First-principles data

YGa₃N₄ [Pmm2, #25] | BEEF-vdW | atomic volume: 13.4 Å³/atom
CaCuO₂ [P4/mmm, #123], under biaxial strain of +1% in the (100) plane | HSE06 | atomic volume: 11.9 Å³/atom